First-principles data

With rev-vdW-DF2, we obtain for the band of the O-H stretch of hydrogen-bonded OH bonded to Si (one mode per cell) at the reacting site after the step O-H* + RuCp2 → O-Ru(C5H5)* + CpH on α-cristobalite SiO2(101) with 4.9 single silanols per nm² (1.6 nm² cell) (remark: the product may have lower forms) a mean bond distance of the stretching bonds of 0.990 Å.

With r2SCAN+rVV10, we obtain for the band of the symmetric C-H stretch of CH3 bonded to N (the lower in wavenumber of 2 such; 3 modes per cell) at the reacting site after the step Hf(NEtMe)4 → Hf(NEtMe)3* + NEtMe* on Si(100)-p(2×2) (clean, buckled dimers) (A_cell = 1.2 nm²) (remark: the product may have lower forms) a mean bond distance of the stretching bonds of 1.101 Å and a k_∥ (Cartesian, interatomic, along the bond) of 27.6 eV/Å².